amorphous oxide of In and Ga in the atomic ratio 1:5, O atom (neighbours Ga at 1.93 Å (which has 4 O), Ga at 1.99 Å (4 O), In at 2.19 Å (5 O), In at 2.36 Å (6 O); 2.33 Å from the defect) at an O vacancy holding one H (charge +1; as H on metal; the missing O was bonded to 1 In and 2 Ga; nearest metals Ga at 1.9 Å, Ga at 2.1 Å, In at 2.2 Å, Ga at 3.6 Å and Ga at 3.6 Å)
functional: r2SCAN ΔSCF
remark: not checked against measurements; a learned potential made the glass; without the cell's charged background, about 0.2 eV higher per unit of positive charge
ΔBE(O 1s) relative to the O mean in the defect-free film: 0.86 eV

SiO2(101) (α-cristobalite) terminated by 2.4 OH and 2.4 trimethylsilyloxy groups per nm², band of the bend of OH bonded to Si (mixed with the rock of CH3 bonded to Si; 2 modes per cell), cell area 1.6 nm²
functional: rev-vdW-DF2
remark: such values missed their lab check in r2SCAN+rVV10; one of several forms of this termination; less sure, as it couples to atoms that were held
harmonic vibrational frequency (intensity-weighted average): 829 1/cm

elementary step (CH3)2NNH2* ⟶ CH3N(CH2)NH2* + H* on a Ru(0001) surface precovered with 2,4-dimethylpentadienyl (C7H11) at 1.3 nm⁻², 1.59 nm² cell, dmpd: 2,4-dimethylpentadienyl
functional: harmonic transition-state theory on RPBE//rev-vdW-DF2
remark: may be too fast, as any rise to the separated fragments isn't counted
200 °C forward rate constant, log10(k/s⁻¹): 5.1
300 °C forward rate constant, log10(k/s⁻¹): 6.5
400 °C forward rate constant, log10(k/s⁻¹): 7.4

Al diffusion along the coincidence interface of Cu(111) with Si-terminated 3C-SiC(111), matched at 13:9 surface cells, rotated by 13.9°, SiC strained by -1.4% and -1.4%
functional: r2SCAN meta-GGA
remark: this method missed its lab check; an idealized interface
E_segr vs the solute in its ground-state site in bulk Cu (<0 = bound): 0.03 eV

am-HfO2 with a surface OH concentration of 6.7 per nm², C atom (in C4H10AlO; bonded to 3 H and Al) of the adsorbed product of the step O-H* + AlMe2(OiPr) → O-AlMe(OiPr)* + CH4, adsorbed at an areal density of 0.84/nm²
functional: HSE06 ΔSCF on r2SCAN+rVV10 geometries
remark: not checked against measurements; one small patch, and a learned potential made the glass; the product may have lower forms
C 1s XPS chemical shift vs. gas-phase DMAI (its C bonded to 3 H and Al): -1.38 eV

amorphous In-Ga-Zn oxide (In:Ga:Zn = 1:3:2), O atom (neighbours Ga at 1.82 Å (which has 4 O), Zn at 1.87 Å (3 O), Zn at 1.90 Å (4 O); 2.38 Å from the defect) at an O vacancy holding two H (charge 0; as two H on metals; the missing O was bonded to 1 Ga and 3 Zn; nearest metals Zn at 1.7 Å, Zn at 2.0 Å, Ga at 2.3 Å, Zn at 2.9 Å and Ga at 3.2 Å)
functional: r2SCAN meta-GGA
remark: not checked against measurements; a learned potential made the glass; with the core hole its sign may differ
initial-state O 1s binding energy relative to the average for oxygen in the defect-free film: -1.12 eV
initial-state O 1s core-level binding energy shift relative to the same atom in the defect-free structure: -1.37 eV

clean TiC(100) surface, etch step SF6(g) → 2 F (each on 1 Ti) + SF4 (on 1 Ti), where the SF4 is held only through its F, with no bond from its S to the surface (SF6 breaking its S-F bond), 1.21 nm² surface cell
functional: r2SCAN+rVV10
zero-point energy correction to the activation barrier, relative to the adsorbed state: -0.12 eV
ZPE correction to the transition-state energy (vs. separated reactants): -0.12 eV
ΔZPE_ads (before reaction): 0 eV
zero-point contribution to the reaction energy, referenced to the separated reactants and taken to the product: -0.14 eV

monoclinic ZrO2, Sr-for-Zr substitution (Sr_{Zr}), charge -1, spin 1/2, about C1 symmetry, nucleus: Zr with 7 O at 2.05 to 2.25 Å, 3.14 Å from the atom with the most spin
functional: PBEsol on HSE06 geometries
remark: this charge is never the stable one; the isotropic part is numerically unsure by about 3 MHz; the isotropic part lacks core polarization
isotropic ⁹¹Zr HFCC: 4.08 MHz

Ni substituting for Ir at the Σ5 (310)[001] symmetric tilt grain boundary in CsCl-type IrAl, one solute atom per 0.85 nm²
functional: r2SCAN meta-GGA
remark: not checked against measurements
ΔE_seg for the lowest-energy segregation site, bulk IrAl substitutional reference (negative = attractive): -0.24 eV

(V_N + H) near the interface of GaN(0001) with overlying Al2SiO5, 0.8 Å from the Al2SiO5/N-face GaN(000-1) interface (interface 2), on the GaN side
functional: r2SCAN meta-GGA
remark: one site in one model; includes a wider rearrangement of the stack; its depth differs with its charge; not checked against measurements
binding energy with respect to atomic H (positive = exothermic binding), q = 0 → 0: 3.21 eV
BE w.r.t. free H atom (positive = bound, EF at GaN CB edge): 2.77 eV

SiH3Cl* → SiH2Cl* + H* on a RuSi(110) slab (CsCl type, Ru/Si-terminated) with a preadsorbed O coverage of 13.4 nm⁻², surface cell area 0.97 nm²
functional: harmonic transition-state theory on r2SCAN+rVV10//rev-vdW-DF2
remark: the same calculation in rev-vdW-DF2 missed its lab check on clean surfaces' barriers; the surface itself rearranges; the layer rearranges into a lower form than its reference; it may split as it lands; the layer has a lower arrangement that the search missed; counts from the reactant's rearranged layer; may include a further rebuilding of the surface; may be too fast, as any rise to the separated fragments isn't counted
200 °C forward rate constant, log10(k/s⁻¹): -5.2
300 °C forward rate constant, log10(k/s⁻¹): -2.3
400 °C forward rate constant, log10(k/s⁻¹): -0.3

P adatom on the mixed Al/Ru-terminated RuAl(110) surface, 1.3 × 10¹⁴ P atoms/cm², lowest-energy position
functional: BEEF-vdW on rescaled rev-vdW-DF2 geometries
remark: the same calculation in rev-vdW-DF2 missed its lab check on pure metals
E_ads(P) vs. PH3(g) − 3/2 H2(g) (exothermic if < 0): -1.91 eV

pristine Mo(110), C atom (bonded to 3 H and Si) of intact adsorbed SiMeCl3, adsorbed at an areal density of 0.89/nm²
functional: r2SCAN+rVV10
remark: at best metastable, as a reacted form is lower
min. C-H bond distance: 1.09 Å
longest C-H bond distance: 1.10 Å
bond length d(C-Si): 1.83 Å
vertical distance above the highest heavy atom of the adsorbate-free surface: 3.7 Å

α-Ge, Mn at a substitutional site (Mn_{Ge}), at the measured lattice, charge -1, spin 2, about Cs symmetry, nucleus: Ge with 4 Ge at 2.43 to 2.46 Å, 4.02 Å from the atom with the most spin, mean of 2 alike
functional: HSE06 hybrid DFT
remark: the isotropic part lacks core polarization
a_iso(⁷³Ge): -3.18 MHz
b(⁷³Ge) (hyperfine tensor with A∥ = a + 2b): -0.12 MHz

β-Si3N4(0001) with NH2 and NH coverages of 6.0 and 6.0 nm⁻², etch step (*N)2(*NH)SiCl + H2O(g) → (*N)2(*NH)Si(OH) + HCl(g) (H2O replacing Cl), 1.50 nm² surface cell
functional: HSE06-D3(BJ)//r2SCAN+rVV10 with a CCSD(T) cluster correction
remark: r2SCAN+rVV10 missed its lab check on barriers; the saddle may be that of another motion
reaction barrier measured from the adsorbed initial state: 1.92 eV
transition-state energy relative to the separated reactants: 1.54 eV
backward barrier from the surface-bound products: 1.63 eV

Hf monomer on Fe(100)
functional: RPBE
remark: the same calculation in r2SCAN+rVV10 missed its lab check on barriers; a lower route may have been missed
hopping barrier along the easiest diffusion direction: 0.436 eV